Simulation summary

| Formula | Symmetry | Case | Functional | Result |
|---|---|---|---|---|
| cubic LiSn4Se8 | F-43m | - | r2SCAN+rVV10 | K_0 43 GPa |
| monoclinic Sc3InS6 | C2/c | temperature: 300 | derived from AMSET without the carriers' screening of phonons (r2SCAN's bands fitted to HSE06's, with spin-orbit coupling), and from the phonons' Boltzmann equation (r2SCAN+rVV10) | maximum p-type thermoelectric figure of merit at 600 K (κ_L scaled from 300 K) 0.264 |